Density, by material and method

### Y3CuGeSe7 (P63)
| source | value | notes |
|---|---|---|
| experiment | 5.773 g/cm³ | hexagonal, calculated from X-ray cell |
| r2SCAN+rVV10 | 5.73 g/cm³ | calculated |
| DFT-r2SCAN | 5.63 g/cm³ | calculated |
| DFT-HSE06 | 5.68 g/cm³ | calculated |

### FeBe12 (I4/mmm)
| source | value | notes |
|---|---|---|
| experiment | 2.446 g/cm³ | X-ray density |
| DFT-r2SCAN | 2.58 g/cm³ | calculated |
| DFT-PBEsol | 2.65 g/cm³ | calculated |
| DFT-PBE | 2.584 g/cm³ | calculated |

### Li2MnSnS4 (Pna21)
| source | value | notes |
|---|---|---|
| experiment | 2.981 g/cm³ | α, orthorhombic, X-ray density |
| DFT-r2SCAN | 2.97 g/cm³ | calculated |

### MgBr2·6H2O (C2/m)
| source | value | notes |
|---|---|---|
| experiment | 2 g/cm³ | monoclinic |
| experiment | 2.076 g/cm³ | calculated X-ray density |
| r2SCAN+rVV10 | 2.18 g/cm³ | calculated |

### B2 FeCo
| source | value | notes |
|---|---|---|
| experiment | 8.23 g/cm³ | wairauite, calculated from X-ray cell |
| experiment | 8.2 g/cm³ | wairauite |
| DFT-PBEsol | 8.677 g/cm³ | calculated |
| DFT-PBE | 8.3 g/cm³ | calculated |
| DFT-r2SCAN | 8.34 g/cm³ | calculated |

### Mg2VO4 (Fd-3m)
| source | value | notes |
|---|---|---|
| experiment | 3.66 g/cm³ | spinel, X-ray density |
| DFT-r2SCAN | 3.76 g/cm³ | calculated |
| DFT (LDA) | 3.882 g/cm³ | calculated |

### ZrI3 (P63/mcm)
| source | value | notes |
|---|---|---|
| experiment | 5.18 g/cm³ | hexagonal |
| r2SCAN+rVV10 | 5.18 g/cm³ | calculated |
| r2SCAN+D4 | 5 g/cm³ | calculated |
| r2SCAN+D3 | 5.12 g/cm³ | calculated |

### C15 ZrMo2 (Fd-3m)
| source | value | notes |
|---|---|---|
| experiment | 8605 kg/m³, or 8.605 g/cm³ | C15 Laves, polycrystal, theoretical density from lattice constant, XRD |
| DFT-PBE | 8.52 g/cm³ | calculated |
| DFT-PBEsol | 8.8 g/cm³ | calculated |
| DFT-r2SCAN | 8.58 g/cm³ | calculated |

### spinel CuCo2S4
| source | value | notes |
|---|---|---|
| experiment | 4.65 g/cm³ | carrollite (spinel) |
| experiment | 4.85 g/cm³ | carrollite |
| DFT-PBEsol | 5.069 g/cm³ | calculated |
| DFT-PBE | 4.83 g/cm³ | calculated |
| DFT-r2SCAN | 4.91 g/cm³ | calculated |

### beta-TeI
| source | value | notes |
|---|---|---|
| experiment | 5.56 g/cm³ | β, single crystal |
| experiment | 5.57 g/cm³ | β, single crystal, observed density, direct density measurement |
| r2SCAN+D4 | 5.32 g/cm³ | calculated |
| r2SCAN+D3(BJ) | 5.391 g/cm³ | calculated |
| r2SCAN+rVV10 | 5.46 g/cm³ | calculated |

### Heusler Cu2MnIn
| source | value | notes |
|---|---|---|
| experiment | 8.24 g/cm³ | Heusler |
| DFT-r2SCAN | 8.39 g/cm³ | calculated |
| DFT-PBE | 8.243 g/cm³ | calculated |
| DFT-PBEsol | 8.718 g/cm³ | calculated |

### CaAu2Ge2 (I4/mmm)
| source | value | notes |
|---|---|---|
| experiment | 9.58 g/cm³ | ThCr2Si2 type, X-ray density, X-ray diffraction |
| DFT-PBE | 9.08 g/cm³ | calculated |
| DFT-r2SCAN | 9.41 g/cm³ | calculated |